Simulation summary

compound & system & theory & remark & energy of adsorption before reaction (negative = favourable) [eV] & energy of the product state with respect to the non-interacting reactants [eV] & product energy relative to the separated reactants at the best site found [eV] \\
\hline
β-Si3N4(10-10) with 4.5 NH2 and 4.5 NH per nm² & etch step (*N)3Si(NH2) + HF(g) → (*N)2SiF(NH2) + *NH (HF breaking the Si-N back bond), 1.32 nm² cell & rev-vdW-DF2//r2SCAN+rVV10 & not checked against measurements & -0.84 & -0.48 & -0.77 \\